In3ScAl2Sb6 (space group Pmm2, No. 25) by HSE06 hybrid DFT => calculated band gap 1.11 eV
Pd2ZnAl (space group P4/mmm) by DFT-LDA => formation energy -0.76 eV/atom
Ir3Co (space group Pm-3m, No. 221) by r2SCAN meta-GGA (remark: doubtful: a missing or small moment may come from starting with too little spin, or none) => resistivity at 300 K 9.5 μΩ cm
LaYNiCu (space group Amm2, No. 38) by PET-OMat-S (machine-learned potential) => bulk modulus 59 GPa